Task: estimate the rev-vdW-DF2 result for HCHO* → CH2* + O* on Ru(0001) precovered with 1.3 dmpd nm⁻² (1.59 nm² cell, dmpd: 2,4-dimethylpentadienyl).
Answer: C-O distance in the transition state (breaking bond) 1.90 Å, magnitude of the transition state's imaginary frequency (rigid slab) 518 cm-1, net Bader charge on the adsorbate in the transition state -0.89 e and zero-point correction to the forward barrier -0.08 eV